Calculated properties

crystal & functional & result \\
\hline
gas-phase ligand exchange Ti(N(CH3)2)2Cl2 + Al(CH3)3 → Ti(N(CH3)2)(CH3)Cl2 + Al(N(CH3)2)(CH3)2 & ωB97X-D3(BJ) & r(Ti–C) for the bond formed in the first product 2.05 Å; Mayer bond order of the new Ti-C bond in the first product 1.16; Hirshfeld atomic charge of titanium in product 1 0.47 e; newly formed Al–N bond distance in product 2 1.78 Å; BO_Mayer(Al–N) of the new bond in product 2 1.14; Hirshfeld charge of the aluminum atom in the second product 0.57 e \\
the gas-phase ligand exchange Ti(N(CH3)2)3Cp + Al(CH3)3 → Ti(N(CH3)2)2(CH3)Cp + Al(N(CH3)2)(CH3)2 & ωB97X-D3(BJ) & r(Ti–C) for the bond formed in the first product 2.12 Å; Mayer bond order of the new Ti-C bond in the first product 1.16; Hirshfeld atomic charge of titanium in product 1 0.41 e; newly formed Al–N bond distance in product 2 1.78 Å; BO_Mayer(Al–N) of the new bond in product 2 1.14; Hirshfeld charge of the aluminum atom in the second product 0.57 e \\
gas-phase protolysis Ti(N(CH3)2)3Cp + CH3OH → Ti(N(CH3)2)3(CH3O) + CpH & ωB97X-D3(BJ) & length of the first reactant's titanium–carbon bond undergoing reaction 2.39 Å; Mayer bond order of the first reactant's reacting titanium–carbon bond 1.74; Hirshfeld atomic charge on titanium in reactant 1 0.44 e; separation between the H and O atoms of the second reactant's reacting bond 0.96 Å; Mayer bond order of the reacting H-O bond in the second reactant 0.98 \\